DFT results

PBEsol gives Na2InH5 in P4/mmm (remark: doubtful: the cell is unstable against strain in DFT) a C11 of 37.92 GPa, a C12 of 1.00 GPa, a C13 of 9.17 GPa, a C33 of 76.39 GPa and a C44 of -10.76 GPa. optB86b-vdW gives In<sub>2</sub>NbRu<sub>8</sub>Sc<sub>5</sub> in No. 10 a density of states within about 0.4 eV of the Fermi energy of 0.789 states/eV per atom. HSE06+D3 predicts that monoclinic benzene (C<sub>6</sub>H<sub>6</sub>) has a calculated band gap E<sub>g</sub> of 5.40 eV. PET-OMat-S (machine-learned potential) gives Ag<sub>4</sub>MoTe<sub>4</sub> in No. 121 a V/N of 30.2 Å^3/atom.